Task: estimate the r2SCAN result for Ni$_4$Nb (I4/m, #87).
Answer: a* minus b* in the CIE L*a*b* colour space 6.4

Task: estimate the r2SCAN result for ScNb3C4 (Cmmm).
Answer: a* minus b* in the CIE L*a*b* colour space 3.1

Task: estimate the r2SCAN result for Ga$_3$ZnPu$_2$ (P6$_3$/mmc, #194).
Answer: a* minus b* in the CIE L*a*b* colour space -4.4

Q: What does r²SCAN+rVV10 give for Sn$_2$Ni$_2$Sr (P4/nmm, #129)?
A: The a* minus b* in the CIE L*a*b* colour space is -2.9.

Q: What does r2SCAN give for CoFe$_6$Ge (P4/mmm, #123)?
A: The a* minus b* in the CIE L*a*b* colour space is -2.7.

Q: What does r2SCAN give for NiFe$_5$ (Cmmm, #65)?
A: The a* minus b* in the CIE L*a*b* colour space is -1.9.

Q: What does r²SCAN+rVV10 give for Ni$_3$GeS (Pmc2$_1$, #26)?
A: The a* minus b* in the CIE L*a*b* colour space is -3.4.

Task: estimate the r²SCAN+rVV10 result for Sc4Sb3Te (Cmmm).
Answer: a* minus b* in the CIE L*a*b* colour space -3.2

Q: What does r2SCAN give for Hf$_5$Ge$_3$N (P6$_3$/mcm, #193)?
A: The a* minus b* in the CIE L*a*b* colour space is -3.7.

Task: estimate the r2SCAN result for RhCuGa2 (Cmme).
Answer: a* minus b* in the CIE L*a*b* colour space 1.2

Task: estimate the r2SCAN result for Bi$_7$La$_3$ (Cmmm, #65).
Answer: a* minus b* in the CIE L*a*b* colour space 1.7

Task: estimate the r2SCAN result for FeMn$_4$Ge$_3$ (P$\bar{3}$1m, #162).
Answer: a* minus b* in the CIE L*a*b* colour space -2.2

Task: estimate the r2SCAN result for LaMnSi (P4/nmm).
Answer: a* minus b* in the CIE L*a*b* colour space -2.7

Task: estimate the r2SCAN result for AlFe$_3$Y$_2$ (R$\bar{3}$m, #166).
Answer: a* minus b* in the CIE L*a*b* colour space -2.4

Task: estimate the r2SCAN result for Mn6Ga2C (P4/mmm).
Answer: a* minus b* in the CIE L*a*b* colour space -6.0

Q: What does r2SCAN give for Tc$_4$PrSi$_2$ (Cmmm, #65)?
A: The a* minus b* in the CIE L*a*b* colour space is 5.6.